At the r2SCAN meta-GGA level, AlIn3P2AsSb (space group P1, #1) shows an electron effective mass m* of 0.08 m0. At the GGA-PBEsol level, strontium monoaluminate (SrAl2O4) (space group P21/m, #11) (remark: doubtful) shows an electron effective mass m* of 0.43 m0. According to GGA-PBEsol, Na2LiMoF6 (space group Fm-3m, #225) has an electron effective mass m* of 0.59 m0. According to DFT-LDA, Li2InScSe3S (space group P1, #1) has an electron effective mass m* of 0.78 m0. According to AM05, AuAlS2 (space group R-3m, #166) has an electron effective mass m* of 0.31 m0. At the HSE06 hybrid DFT level, LiSr2CuSb2 (space group P-6m2, #187) shows an electron effective mass m* of 0.31 m0. At the r2SCAN meta-GGA level, MnCd3Se4 (space group P-42m) shows an electron effective mass m* of 0.15 m0. According to MS0, Fr4AuBr3 (space group Cmmm) has an electron effective mass m* of 0.58 m0. According to SCAN, AlGa3P2AsSb (space group Pmm2, #25) (remark: doubtful) has an electron effective mass m* of 0.18 m0. At the r2SCAN meta-GGA level, Cd2AsBr (space group I-42d, #122) shows an electron effective mass m* of 0.11 m0. At the GGA-PBEsol level, NaLiSc2Se4 (space group I-4) shows an electron effective mass m* of 1.65 m0. At the r2SCAN meta-GGA level, CdMg3SeTe3 (space group P3m1, #156) shows an electron effective mass m* of 0.18 m0.